DFT results

Task: estimate the r2SCAN result for a (010)-oriented surface of AgGaSTe [Cc, no. 9] (film 4.2 angstroms in thickness).
Answer: calculated direct band gap 2.587 eV

Task: estimate the r²SCAN+D3(BJ) result for Ge substituting for As in BaTa2As2O11 [R-3m] (25% Ge).
Answer: net magnetic moment of the simulation cell (spin only) 1 μ_B

Q: What does DD-r²SCANH give for spinel Sc₂ZnO₄?
A: The calculated largest energy gap near the Fermi level is 5.956 eV and the calculated energy separation between the highest filled and lowest empty states is 5.956 eV.

Task: estimate the PBEsol result for the strontium lead sulfide Sr₂PbS₃ [C2/c, no. 15].
Answer: E_form -1.65 eV per atom

Task: estimate the LDA result for a (0001)-oriented surface of vanadium selenide V₃Se₄ [P6₃/m, no. 176] (film 8.3 angstroms in thickness) (remark: doubtful: the result may owe much to the strain of another method's geometry).
Answer: spin polarisation in the vicinity of the Fermi level 63.33 % and max. atomic spin moment m_s 2.125 μ_B

Task: estimate the r2SCAN result for a (101̄0)-oriented surface of Pb₂Sn₄S₃Se₃ [P3̄m1, no. 164] (film 10.8 angstroms in thickness).
Answer: mean nearest-neighbor separation 2.732 angstrom, film thickness measured between the outermost atomic centers 9.765 angstrom and smallest interatomic separation 2.540 angstrom

Task: estimate the HLE16 result for the barium calcium uranium oxide Ba₂CaUO₆ [P2₁/c, no. 14].
Answer: calculated largest energy gap near the Fermi level 1.660 eV and calculated energy separation between the highest filled and lowest empty states 1.660 eV

Q: What does r2SCAN give for a W_V center (7-fold site) in nickel vanadium oxide NiV₂O₆ [Amm2, no. 38] (1-in-8 replacement) (remark: doubtful: the moment doesn't fit the electron count, so bands are partly filled on this k-mesh)?
A: The net magnetic moment of the simulation cell (spin only) is 8.896 μ_B and the max. atomic spin moment m_s is 1.668 μ_B.

Task: estimate the r²SCAN+D3(BJ) result for a (100)-oriented surface of Mg₃Pt₇ intermetallic [C2/m, no. 12] (film 13.9 angstroms in thickness).
Answer: work function 4.14 eV

Q: What does PBEsol give for the (11-20) surface of CsNaCd2Sb2 [P-3m1] (12.1 Å film)?
A: The calculated VBM–CBM gap is 0.38 eV.

Task: estimate the LDA+U result for a (001)-oriented surface of indium chromium oxide InCrO₃ [Pnma, no. 62] (film 10.3 angstroms in thickness) (remark: not the ground state).
Answer: ionization potential (IP) 5.61 eV

Q: What does MACE-MPA-0 (machine-learned potential) give for Ag₂CuIn₄ intermetallic [C2/m, no. 12]?
A: The softest optical mode frequency at q = 0 (negative if unstable) is 43.64 cm^-1.

Task: estimate the r²SCAN+rVV10 result for V₆RuCo intermetallic [Pm3̄, no. 200].
Answer: N(E) within ~0.4 eV of E_F 0.828 states/eV per atom

Q: What does PBEsol+DMFT give for a (010)-oriented surface of manganese titanium selenide Mn₂TiSe₄ [Cm, no. 8] (film 5.2 angstroms in thickness)?
A: The largest paramagnetic-state d-shell local moment at long times is 4.724 μ_B and the maximum equal-time d-shell moment is 4.754 μ_B.

Task: estimate the BEEF-vdW result for the (100) surface of LaPtAlSi2 [I4mm] (13.0 Å film).
Answer: work function 4.10 eV

Q: What does optB88-vdW give for a Bi_Te center in TaWS₂Te₂ [P6̄m2, no. 187] (1-in-8 replacement)?
A: The N(E) within ~0.4 eV of E_F is 0.516 states/eV per atom.